Simulation summary

Calculations on Au2Al (P63/mmc) with vdW-DF (remark: doubtful: it includes the strain energy of another functional's geometry) yield a heat of formation of -0.22 eV per atom. Measurements on Au2Al (γ) find a formation enthalpy of -104.7 kJ/mol.
Calculations on Ti2N2S (Cmc21) with DFT (PBEsol) yield a heat of formation of -1.30 eV per atom.
With DFT (PBE), we obtain for W4S3Se5 (Cm) (Cm chemical order, 45% hetero-pairs) (remark: doubtful: it includes the strain energy of another functional's geometry) a heat of formation of -0.66 eV per atom.
With rev-vdW-DF2, we obtain for Ge3N4 (I-43d) (remark: doubtful: it includes the strain energy of another functional's geometry) a heat of formation of -0.08 eV per atom. When Ge3N4 (phase not stated) is measured, the formation enthalpy is -15.1 kcal/mol (298 K).
Calculations on WV3C4 (P-3m1) with PET-MAD-S 1.6 (machine-learned potential) yield a heat of formation of -0.28 eV per atom.
Calculations on Ba3Zr2S7 (I4/mmm) with MACE-MPA-0 (machine-learned potential) yield a heat of formation of -1.86 eV per atom.
With DFT (PBEsol), we obtain for PtCoAl2 (Fm-3m) a heat of formation of -0.75 eV per atom.
Calculations on Al2InGaO6 (P-6m2) with DFT (PBE) (remark: doubtful: it includes the strain energy of another functional's geometry) yield a heat of formation of -1.99 eV per atom.
With LAK, we obtain for InGa2Sb2As (Imm2) (remark: doubtful: it includes the strain energy of another functional's geometry) a heat of formation of -0.30 eV per atom.
With PET-OMat-S (machine-learned potential), we obtain for CoPdB (Fmmm) a heat of formation of -0.01 eV per atom.
Calculations on Mn3Ag2Cu5 (P4/mmm) with MACE-MPA-0 (machine-learned potential) yield a heat of formation of 0.14 eV per atom.
With rev-vdW-DF2, we obtain for ZrSeTe (P63mc) a heat of formation of -1.09 eV per atom.
Calculations on TlGaF4 (I-4m2) with PET-MAD-S 1.6 (machine-learned potential) yield a heat of formation of -2.52 eV per atom.
Calculations on TiMo2Ni9 (R3m) with DFT (PBEsol) yield a heat of formation of -0.19 eV per atom.
With revPBE+D3(BJ), we obtain for NaSbSSe (R3m) (remark: doubtful: it includes the strain energy of another functional's geometry) a heat of formation of -0.75 eV per atom.
Calculations on HfVO4 (R-3m) with DFT (PBEsol) yield a heat of formation of -2.81 eV per atom.